Calculated properties

r2SCAN meta-GGA predicts that a Cl–vacancy defect pair (ClC–VC) in 4H-SiC (P6$_{3}$mc) (both defect sites at hexagonal (h) C positions, net magnetization 0 μB in charge state +1 and 1 μB in charge state 0) (remark: such values missed their lab check) has an E(q = +1, R$_{eq}$ of q = 0) − E(q = +1, R$_{eq}$ of q = +1) of 0.70 eV, a Huang–Rhys factor for lattice relaxation after the charge-state change 0 → +1, evaluated in charge state +1 of 13, an effective phonon energy ħΩ in charge state +1, along the +1/0 configuration coordinate of 52 meV, an E(q = 0, R$_{eq}$ of q = +1) − E(q = 0, R$_{eq}$ of q = 0) of 0.45 eV, a Huang–Rhys factor for lattice relaxation after the charge-state change +1 → 0, evaluated in charge state 0 of 8.5 and an effective phonon energy ħΩ in charge state 0, along the +1/0 configuration coordinate of 46 meV.
HSE06 hybrid DFT predicts that interstitial Rh in β-Si3N4 (P63/m) (net spin 1 μB at charge +2 and 2 μB at charge +1) (remark: such values missed their lab check) has an E(q = +2, R$_{eq}$ of q = +1) − E(q = +2, R$_{eq}$ of q = +2) of 0.90 eV, a Huang–Rhys factor for lattice relaxation after the charge-state change +1 → +2, evaluated in charge state +2 of 15, an effective phonon energy ħΩ in charge state +2, along the +2/+1 configuration coordinate of 52 meV, an E(q = +1, R$_{eq}$ of q = +2) − E(q = +1, R$_{eq}$ of q = +1) of 0.98 eV, a Huang–Rhys factor for lattice relaxation after the charge-state change +2 → +1, evaluated in charge state +1 of 18 and an effective phonon energy ħΩ in charge state +1, along the +2/+1 configuration coordinate of 49 meV.
HISS gives substitutional Pb on the Hf site (PbHf) in monoclinic HfO$_{2}$ (net spin moment: 1 μB for charge -1, 0 μB for charge -2) (remark: one charge is never the lowest (negative U); such values missed their lab check) an E(q = -1, R$_{eq}$ of q = -2) − E(q = -1, R$_{eq}$ of q = -1) of 1.13 eV, a Huang–Rhys factor for lattice relaxation after the charge-state change -2 → -1, evaluated in charge state -1 of 21, an effective phonon energy ħΩ in charge state -1, along the -1/-2 configuration coordinate of 49 meV, an E(q = -2, R$_{eq}$ of q = -1) − E(q = -2, R$_{eq}$ of q = -2) of 1.18 eV, a Huang–Rhys factor for lattice relaxation after the charge-state change -1 → -2, evaluated in charge state -2 of 22 and an effective phonon energy ħΩ in charge state -2, along the -1/-2 configuration coordinate of 48 meV.
HSE06 hybrid DFT predicts that interstitial N in diamond cubic Si (Fd-3m) (net spin 1 μB at charge 0 and 0 μB at charge -1, in a metastable form at charge -1) (remark: such values missed their lab check) has an E(q = 0, R$_{eq}$ of q = -1) − E(q = 0, R$_{eq}$ of q = 0) of 0.24 eV, a Huang–Rhys factor for lattice relaxation after the charge-state change -1 → 0, evaluated in charge state 0 of 12, an effective phonon energy ħΩ in charge state 0, along the 0/-1 configuration coordinate of 19 meV, an E(q = -1, R$_{eq}$ of q = 0) − E(q = -1, R$_{eq}$ of q = -1) of 0.15 eV, a Huang–Rhys factor for lattice relaxation after the charge-state change 0 → -1, evaluated in charge state -1 of 8.9 and an effective phonon energy ħΩ in charge state -1, along the 0/-1 configuration coordinate of 17 meV.
HSE06 hybrid DFT predicts that a Si interstitial ($\mathrm{Si_{i}}$) in quartz (SiO$_{2}$) (P3$_{2}$21) (spin-polarized, total moment 0 μB at charge state +2 and 1 μB at charge state +1, not the lowest-energy structure but a metastable one at charge state +2) (remark: such values missed their lab check) has an E(q = +2, R$_{eq}$ of q = +1) − E(q = +2, R$_{eq}$ of q = +2) of 2.39 eV and an E(q = +1, R$_{eq}$ of q = +2) − E(q = +1, R$_{eq}$ of q = +1) of 2.49 eV.
r2SCAN meta-GGA predicts that a vacancy of O next to interstitial H in β-Ga2O3 (C2/m) (on the O site with 4 Ga neighbours at a mean 2.01 Å, net spin 0 μB at charge +3 and 1 μB at charge +2, in a metastable form at charge +2) (remark: one charge is never the lowest (negative U); the pair isn't bound at some charges; such values missed their lab check) has an E(q = +3, R$_{eq}$ of q = +2) − E(q = +3, R$_{eq}$ of q = +3) of 0.90 eV, a Huang–Rhys factor for lattice relaxation after the charge-state change +2 → +3, evaluated in charge state +3 of 21, an effective phonon energy ħΩ in charge state +3, along the +3/+2 configuration coordinate of 35 meV and an effective phonon energy ħΩ in charge state +2, along the +3/+2 configuration coordinate of 29 meV.
DD-r2SCAN gives substitutional Ru on the Zr site (RuZr) in monoclinic ZrO$_{2}$ (P2$_{1}$/c) (net spin moment: 2 μB for charge 0, 1 μB for charge -1) (remark: such values missed their lab check) an E(q = 0, R$_{eq}$ of q = -1) − E(q = 0, R$_{eq}$ of q = 0) of 0.86 eV, a Huang–Rhys factor for lattice relaxation after the charge-state change -1 → 0, evaluated in charge state 0 of 15, an effective phonon energy ħΩ in charge state 0, along the 0/-1 configuration coordinate of 51 meV, an E(q = -1, R$_{eq}$ of q = 0) − E(q = -1, R$_{eq}$ of q = -1) of 0.89 eV, a Huang–Rhys factor for lattice relaxation after the charge-state change 0 → -1, evaluated in charge state -1 of 15 and an effective phonon energy ħΩ in charge state -1, along the 0/-1 configuration coordinate of 51 meV.
r2SCAN meta-GGA gives substitutional Ti on the Ga site (TiGa) in wurtzite GaN (P6$_{3}$mc) (net spin moment: 0 μB for charge +1, 1 μB for charge 0) (remark: one charge would lose its carrier to a band; such values missed their lab check) an E(q = +1, R$_{eq}$ of q = 0) − E(q = +1, R$_{eq}$ of q = +1) of 0.62 eV, a Huang–Rhys factor for lattice relaxation after the charge-state change 0 → +1, evaluated in charge state +1 of 9.6, an effective phonon energy ħΩ in charge state +1, along the +1/0 configuration coordinate of 60 meV, an effective phonon energy ħΩ in charge state 0, along the +1/0 configuration coordinate of 53 meV and a free-to-bound emission linewidth at 0 K (hole capture in charge state 0) of 0.48 eV.